First-principles data

Formula  Method  Remark  Migration energy of the substitutional lead–rhodium vacancy complex along [1-10] [eV]  Migration energy of the substitutional lead–rhodium vacancy complex along [33-2] [eV]
Pb diffusion along the Σ11 (113)[1-10] symmetric tilt grain boundary in fcc Rh  r2SCAN meta-GGA  this method missed its lab check  1.75  2.42